DFT results

N substituting for C (next to 3 Ti and 3 V) in Ti3VAl2C2 in P3m1 (12.5% N) was studied in r²SCAN, where its a-axis length equals 3.000 Å, its c equals 13.58 Å, its mean distance between the dopant and its 6 nearest neighbours equals 2.062 Å and its volumetric strain based on volume per atom equals -0.581 %.

Within LDA, the (10-10) surface of AgLiCl2 in R-3m (5.4 Å film) is found to have a valence band maximum below the vacuum level of 6.20 eV.

Within GGA-PBEsol, the (001) surface of yttrium nitride in Fm-3m, #225 (9.6 Å slab) (remark: doubtful: it includes the strain energy of another functional's geometry) is found to have a surface energy σ of 1.09 J/m^2.

Within GGA-PBEsol, a nanosheet of carbon (remark: doubtful) is found to have a workfunction of 4.31 eV.

Within HSE03, a nanosheet of thallium(I) oxide in R-3m, #166 (3 ML) is found to have a valence band maximum below the vacuum level of 5.00 eV.

Within GGA-PBEsol, ordered ZnS<sub>0.4</sub>Te<sub>0.6</sub> in R3m, #160 is found to have an electron band mass of 0.10 m0.

V<sub>O</sub><sup>×</sup> (next to 1 Ge, 1 Si and 1 Sn) in Si<sub>2</sub>SnGeO<sub>8</sub> in Cmm2, #35 (24-atom supercell, elemental reference states) was studied in LAK (remark: doubtful: it includes the strain energy of another functional's geometry), where its energy of formation equals 5.02 eV.

A (111) surface slab of gold (thickness of about 12 Å, with substitution of the outermost Au by Ag) was studied in GGA-PBE, where its workfunction equals 4.57 eV.

Within LDA, Sn2S3Se in C2/m is found to have a volume of 22.4 A^3/atom.

The (110) surface of NaLiSiH6 in F-43m (10.0 Å film) was studied in r²SCAN, where its valence band maximum below the vacuum level equals 5.03 eV.

C14 Be<sub>2</sub>Cr was studied in LDA (remark: doubtful: it includes the strain energy of another functional's geometry), where its heat of formation equals -0.19 eV per atom.

CuAlSnO<sub>4</sub> in Imma, #74 was studied in SevenNet-0 (machine-learned potential), where its volume equals 11.4 A^3/atom.

MoW2GeSi5 in Cm was studied in rSCAN (remark: doubtful: it includes the strain energy of another functional's geometry), where its enthalpy of mixing ΔH<sub>mix</sub> from the Cm end members W<sub>3</sub>GeSi<sub>5</sub> and Mo<sub>3</sub>GeSi<sub>5</sub> equals -0.936 meV/atom.

Within SevenNet-0 (machine-learned potential), N<sub>O</sub> (site 3 of 6) in Mg<sub>2</sub>CdZn<sub>3</sub>O<sub>6</sub> in P3m1, #156 (1-in-18 replacement) is found to have a substitution energy E<sub>sub</sub> of 5.15 eV.

A (001) surface slab of MoPt<sub>2</sub> (thickness of about 12 Å, with substitution of the outermost Pt by Ag) was studied in LDA, where its workfunction equals 5.01 eV.

In experiments on bulk LiTaO3 (R3c), the smallest direct gap is 4.9 eV (298 K). The (11-20) surface of LiNbO3-type lithium tantalate (7.8 Å slab) was studied in PBE0@PBE, where its calculated smallest valence-to-conduction band gap at the same k-point equals 5.575 eV.

Within LDA, P<sub>N</sub> (site 5 of 6) in ordered In<sub>0.5</sub>Ga<sub>0.5</sub>N in P3m1, #156 (1-in-18 replacement) is found to have an a-axis length of 3.349 Å, a c of 16.58 Å, a mean distance between the dopant and its 4 nearest neighbours of 2.330 Å and a volumetric strain based on volume per atom of 3.270 %.

Within PET-OMat-S (machine-learned potential), a neutral Si vacancy in ZnSiN2 in P3m1 (36-atom cell, from the pure elements) is found to have an energy of formation of 4.99 eV.

Within SevenNet-0+D3(BJ) (machine-learned potential), Cd<sub>2</sub>GeSiO<sub>6</sub> in R3, #146 is found to have a volume of 11.0 A^3/atom.

Measurements on CdSe (P63mc) find an electron affinity of 4.95 eV (approximate value). Within GGA-PBE, the (110) surface of zinc-blende CdSe in F-43m (8.8 Å film) is found to have an electron affinity of 4.37 eV.

The (110) surface of B2 PdCu (10.7 Å slab) was studied in GGA-PBE, where its surface energy σ equals 1.38 J/m^2.

Within rSCAN, the (10-10) surface of wurtzite silicon carbide (H-capped slab of thickness 13.4 Å) is found to have a valence band maximum below the vacuum level of 5.15 eV.

V<sub>Cs</sub><sup>×</sup> in CsGaS<sub>2</sub>-mC16 (32-atom supercell) was studied in GGA-PBEsol (remark: doubtful), where its total magnetization of the cell equals 0.183 μB and its largest local spin magnetic moment μ<sub>spin</sub> equals 0.014 μB.

Se substituting for Sb in beta-AgMgSb in P4/nmm (1 in 8) was studied in PET-OMat-S (machine-learned potential), where its substitution energy E<sub>sub</sub> equals -0.81 eV.